DFT results

Q: What does PBEsol give for sodium bromide (NaBr) [Fm-3m] (fixed NaCl cell)?
A: The εs is 5.
In the lab, unstrained NaBr (NaCl type, Fm-3m) shows a static permittivity of 6.4 (infrared reflectivity oscillator fit).

Task: estimate the PBE result for Ge5C3 [Cm] (+3% equibiaxial strain in (001)).
Answer: electronic density of states near the Fermi level (within about 0.2 eV) 0.114 states/eV per atom

Task: estimate the HSE06 result for SiGe [P3m1].
Answer: calculated band gap Eg 0.9 eV
In the lab, Si0.5Ge0.5 (alloy, amorphous) shows an optical gap of 1.45 eV (film, hydrogenated a-Si,Ge:H, about 50 at.% Ge, glow discharge, Tauc plot).

Q: What does Stillinger-Weber (force field) give for HgZnS2 [P3m1] (+1% biaxial strain in the (11-20) plane)?
A: The total energy per atom referenced to zero strain is 1.705 meV/atom and the average in-plane stress (tensile positive) is 1.180 GPa.

Q: What does PBE give for MnZnPI [Cm] (+2.25% equibiaxial strain in (010))?
A: The electronic density of states near the Fermi level (within about 0.4 eV) is 0.181 states/eV per atom, the largest single-site spin moment (m_max) is 3.942 μ_B, the total energy per atom referenced to zero strain is 3.469 meV/atom and the average in-plane stress (tensile positive) is 0.958 GPa.

Task: estimate the PBE result for ZrVSi2 [Pmmm].
Answer: electronic density of states near the Fermi level (within about 0.2 eV) 0.758 states/eV per atom and Fermi velocity averaged over the Fermi surface 3.624 10⁵ m/s

Task: estimate the HSE06@PBE result for Sr3CdPtO6 [R-3c].
Answer: calculated band gap Eg 3.5 eV

Q: What does r2SCAN give for Y2Sc3Al2InN8 [Pmm2]?
A: The largest Y–ligand distance in the first coordination shell is 2.480 Å.